| formula | space group | system | method | remark | E_surf [J m-2] |
|---|---|---|---|---|---|
| (100)-oriented stannite Cu2CdSiTe4 surface | I-42m | 15.2 Å thin film | r²SCAN | doubtful: it includes the strain energy of another functional's geometry | 0.66 |
| (001)-oriented Au1 Cs1 Se2 Te1 surface | C2/c | 14.5 Å thin film | r2SCAN+D4 | doubtful: it includes the strain energy of another functional's geometry | 0.16 |
| (100)-oriented F4 Fr5 H1 surface | I4/m | 9.7 Å thin film | PBEsol | - | 0.17 |
| (010)-oriented double perovskite MgLa2ZrO6 surface | - | 8.6 Å thin film | r2SCAN+D3(BJ) | - | 1.49 |
| (10-10)-oriented Pt2 Ru1 Sc3 surface | P-3m1 | 11.8 Å thin film | HSE06 | doubtful: it includes the strain energy of another functional's geometry | 1.70 |
| (110)-oriented Cu2 La1 Y1 surface | Fm-3m | 12.4 Å thin film | PBEsol | - | 1.00 |
| (10-11)-oriented La1 Y4 surface | R-3m | 9.2 Å thin film | r²SCAN | - | 1.06 |
| (100)-oriented Ge2 La1 Rh1 Zn1 surface | I-4m2 | 6.2 Å thin film | r2SCAN+SOC | - | 1.30 |
| (110)-oriented L21 TiPd2Al surface | - | 15.3 Å thin film | HSE06 | doubtful: it includes the strain energy of another functional's geometry | 1.54 |
| (100)-oriented Cu1 Mg1 Se4 Zn2 surface | I-42m | 14.0 Å thin film | SOGGA | doubtful: it includes the strain energy of another functional's geometry | 0.49 |
| (10-10)-oriented Ce1 In1 Pt1 surface | P-62m | 13.0 Å thin film | HSE06 | doubtful: it includes the strain energy of another functional's geometry | 1.43 |
| TmNiSb | F-43m | (110) surface, 4.4 Å film | PET-OMat-S (machine-learned potential) | - | 1.16 |
| Ta2WMo2 | Fmm2 | (010) surface, 6.8 Å film | HSE06 | doubtful: it includes the strain energy of another functional's geometry | 3.16 |
| (110)-oriented Nb3 Ti1 surface | Fm-3m | 4.6 Å thin film | PBEsol | - | 2.17 |
| L12 Pt3Sn | Pm-3m | (111) surface, 11.6 Å film | r2SCAN+SOC | - | 1.38 |
| Co2CuAl3 | P4/mmm | (101) surface, 10.8 Å film | MACE-MPA-0 (machine-learned potential) | - | 2.20 |
| (100)-oriented sodium tetrathiotantalate surface | I-42m | 15.4 Å thin film | PBEsol | - | 0.36 |
| (10-10)-oriented As2 La2 Pt1 surface | P6_3/mmc | 3.8 Å thin film | r²SCAN | - | 1.18 |
| RbPtO6I | P312 | (11-20) surface, 5.2 Å film | r2SCAN+D3(BJ) | - | 0.94 |
| (001)-oriented Al4 Cr1 Hf1 surface | Pmma | 6.6 Å thin film | PBEsol | - | 1.36 |
| Sc4Ru2PdGa | R-3m | (11-20) surface, 6.8 Å film | WC | doubtful: it includes the strain energy of another functional's geometry | 1.75 |
| (001)-oriented Au3 K1 Sn3 surface | Pmmn | 9.3 Å thin film | r²SCAN | - | 0.51 |
| (001)-oriented Pd5 Se2 surface | C2/c | 8.2 Å thin film | mBEEF | doubtful: it includes the strain energy of another functional's geometry | 0.67 |
| (101)-oriented Co3 Ni2 Pd1 surface | P4/mmm | 7.3 Å thin film | HSE06 | doubtful: it includes the strain energy of another functional's geometry | 1.59 |
| (001)-oriented Mo1 Si1 Ti1 surface | Pnma | 4.0 Å thin film | vdW-DF2 | doubtful: it includes the strain energy of another functional's geometry | 2.00 |
| (010)-oriented As1 Ir1 Te1 surface | P2_1/c | 12.3 Å thin film | HISS+SOC | doubtful: it includes the strain energy of another functional's geometry | 1.45 |
| Mg2ZnS2Se | Cmc21 | (110) surface, 12.0 Å film | r2SCAN+D3(BJ)-ATM+SOC | doubtful: it includes the strain energy of another functional's geometry | 0.60 |
| SrCrNiP2 | I-4m2 | (100) surface, 15.2 Å film | PBEsol | doubtful | 1.52 |
| (001)-oriented Cu4 Si2 Y3 surface | C2/m | 23.0 Å thin film | GAM | doubtful: it includes the strain energy of another functional's geometry | 0.69 |
| (010)-oriented As1 Ba2 Ge1 N1 surface | P2_1/m | 10.4 Å thin film | PET-MAD-S 1.6 (machine-learned potential) | - | 0.46 |
| (001)-oriented Co2 Ni4 Pd3 surface | C2/m | 11.0 Å thin film | LDA | doubtful: it includes the strain energy of another functional's geometry | 2.71 |
| (110)-oriented Pt8 Sn1 surface | I4/mmm | 11.8 Å thin film | SevenNet-l3i5 (machine-learned potential) | - | 1.65 |